DFT results

InPbCl3 (space group R-3) was studied in r2SCAN+rVV10, where its nearest-neighbour Pb–Cl distance equals 2.80 Å and its nearest-neighbour In–Cl distance equals 3.07 Å.